DFT results

formula, symmetry, case, functional, remark, result
Ni6Co3Cu2Al, "Immm, orthorhombic", -, DFT (PBEsol), -, density of states within about 0.4 eV of the Fermi level 1.142 states/eV per atom; spin polarisation near the Fermi level -57.05 %; largest spin moment on one atom 1.675 μB; energy of mixing from Ni6Cu5Al and Ni6Co5Al in the Immm structure 39.86 meV/atom
Ti3Ge, "Cmcm, orthorhombic", -, HSE06 hybrid DFT, -, formation energy -0.47 eV per atom
ZrCrAlC, "P-6m2, hexagonal", -, DFT (PBEsol), -, density of states within about 0.4 eV of the Fermi level 0.695 states/eV per atom; spin polarisation near the Fermi level 16.36 %; largest spin moment on one atom 1.196 μB
Co4Ni2Pt3Cu, "Cm, monoclinic", -, DFT (PBEsol), -, magnetic moment 0.93 μB per atom
AgCu3Zn4, "P4/mmm, tetragonal", -, r2SCAN meta-GGA, -, density of states within about 0.4 eV of the Fermi level 0.241 states/eV per atom
CdSn2As2, "R-3m, rhombohedral", "(11-20)-oriented surface, thickness t = 6.1 Å", r2SCAN meta-GGA, -, ionization energy 4.32 eV
Hf2Rh2Au, "P4/mbm, tetragonal", "(101)-oriented surface, thickness t = 10.3 Å", HSE06 hybrid DFT, doubtful, density of states within about 0.2 eV of the Fermi level 0.471 states/eV per atom
CsBrF6, R-3, -, DFT-LDA, -, hole mass (harmonic mean over directions) 2.551 m_e